With r2SCAN+rVV10, we obtain for 180° domain wall on (010) in ferroelectric orthorhombic Pca2_1 Hf0.5Zr0.5O2 with Fe substituted for Hf at the wall (for a defect in the -1 charge state at (0, 0, 0) of the nonpolar parent cell, one per 53 Å² of Pbca-like wall, tetragonal distortion inverted, polar layers in registry, cation layers alternating along c) a d_min(Fe) at the lowest-energy domain-wall site of 1.97 angstrom, an AIM charge of Fe (Bader partitioning) at its optimal site at the domain wall of 1.89 e, a magnetic moment of Fe (at its best place at the wall) of 4.13 μB, a shortest iron bond in the energetically preferred domain of 1.96 angstrom, a Bader partial charge of the iron atom in its preferred domain of 1.89 e and a magnetic moment of Fe (in its preferred domain) of 4.13 μB.